RPBE run on LaIr₂ (#227), (100) face, slab: large finished: N adsorption energy (RPBE) = -0.89 eV, O adsorption energy (RPBE) = -0.78 eV, RPBE adsorption energy difference E_ads(N) − E_ads(O) = -0.11 eV
RPBE run on Sm₃RhTe₂ (#12) finished: N adsorption energy (RPBE) = -0.99 eV
RPBE run on Al₄BiSb₃ (#215), (100) face finished: N adsorption energy (RPBE) = 0.13 eV
RPBE run on NiRh₃ (#59), (010) face finished: N adsorption energy (RPBE) = -0.36 eV, O adsorption energy (RPBE) = 0.50 eV, RPBE adsorption energy difference E_ads(N) − E_ads(O) = -0.86 eV
RPBE run on LiSrAs (#62) finished: N adsorption energy (RPBE) = 0.97 eV
RPBE run on Y₆NiGa₃Ge₂ (#11), (001) face finished: N adsorption energy (RPBE) = -1.44 eV
RPBE run on YScSe2 (R3m), (01-12) surface finished: N adsorption energy (RPBE) = -1.16 eV
RPBE run on Li₇CaBi (#156), (0001) face finished: N adsorption energy (RPBE) = -2.10 eV
RPBE run on Zr₂Ni₃Ga (#194) (remark: −1.82 eV on another face) finished: N adsorption energy (RPBE) = -1.12 eV
RPBE run on Tc₃N (#182), (112̄1) face finished: N adsorption energy (RPBE) = -0.90 eV
RPBE run on Fe₃Ni (#129), (001) face, slab: large finished: N adsorption energy (RPBE) = -0.03 eV, O adsorption energy (RPBE) = 0.44 eV, RPBE adsorption energy difference E_ads(N) − E_ads(O) = -0.47 eV
RPBE run on Ca₃AgSi₃ (#12), (201̄) face finished: N adsorption energy (RPBE) = -0.42 eV
RPBE run on CaGdTl₂ (#38), (001) face finished: N adsorption energy (RPBE) = -1.12 eV
RPBE run on La3Ge2Si (Cmcm), (010) surface finished: N adsorption energy (RPBE) = -0.86 eV
RPBE run on Mn3N (P6322), (11-21) surface finished: N adsorption energy (RPBE) = -1.41 eV
RPBE run on GdCo₂AsN (#63), (112) face finished: N adsorption energy (RPBE) = -0.13 eV
RPBE run on UHfC₂ (#166), (101̄4) face finished: N adsorption energy (RPBE) = -1.25 eV
RPBE run on La₁₀Ir₂₃ (#164), slab: large finished: N adsorption energy (RPBE) = -1.04 eV, O adsorption energy (RPBE) = -1.59 eV, RPBE adsorption energy difference E_ads(N) − E_ads(O) = 0.55 eV
RPBE run on Ca₅Ag₂N₄ (#130), (100) face finished: N adsorption energy (RPBE) = 0.77 eV
RPBE run on Tb₂PbO (#129), (001) face finished: N adsorption energy (RPBE) = 0.09 eV
RPBE run on Sc₂HfN₃ (#164), (101̄2) face finished: N adsorption energy (RPBE) = 0.94 eV
RPBE run on Nd2NiIn (Cmcm), (010) surface (remark: relaxed again to a volume 10% larger than its try's) finished: N adsorption energy (RPBE) = -1.28 eV
RPBE run on SrCu2Si2 (I4/mmm), (103) surface finished: N adsorption energy (RPBE) = -0.10 eV, energy of adsorption of N₂ (GGA-RPBE) = -0.11 eV, E_ads(N) − E_ads(N₂) (RPBE) = 0.01 eV
RPBE run on W₁₄Os₃Ir₁₅ (#11), (001) face, slab: large finished: N adsorption energy (RPBE) = -1.14 eV, O adsorption energy (RPBE) = -0.25 eV, RPBE adsorption energy difference E_ads(N) − E_ads(O) = -0.90 eV
RPBE run on Ba₂PdSi (#11), (001) face finished: N adsorption energy (RPBE) = -0.74 eV, energy of adsorption of N₂ (GGA-RPBE) = -0.06 eV, E_ads(N) − E_ads(N₂) (RPBE) = -0.68 eV
RPBE run on CaLaCoNiAl4 (P21/m), (001) surface (remark: relaxed again to a volume 8% larger than its try's) finished: N adsorption energy (RPBE) = -1.03 eV
RPBE run on ScTiCo₂Si₂ (#11), (001) face finished: N adsorption energy (RPBE) = -0.74 eV
RPBE run on ordered Hf₀.₅Zr₀.₅N (#194), (101̄0) face finished: N adsorption energy (RPBE) = -1.16 eV
RPBE run on Mg₂Os₃Si (#194), (0001) face, slab: large finished: N adsorption energy (RPBE) = -0.21 eV, O adsorption energy (RPBE) = -0.83 eV, RPBE adsorption energy difference E_ads(N) − E_ads(O) = 0.62 eV
RPBE run on Sc₂CSe (#166), (101̄4) face finished: N adsorption energy (RPBE) = -0.62 eV
RPBE run on Tc2Fe (I4/mmm), (103) surface finished: N adsorption energy (RPBE) = -1.35 eV
RPBE run on MgZn2-type PrOs₂, (0001) face finished: N adsorption energy (RPBE) = -1.07 eV